Computed values

PET-OMAD-S (machine-learned potential) predicts that Rb2CdSiTe4 (space group I-42m) has a Voigt–Reuss–Hill shear modulus of 8.51 GPa, a Young's modulus (Voigt–Reuss–Hill average) of 21.82 GPa, a single-crystal elastic constant C11 of 28.13 GPa, a single-crystal elastic constant C12 of 9.45 GPa, a single-crystal elastic constant C13 of 7.98 GPa and a single-crystal elastic constant C33 of 46.08 GPa.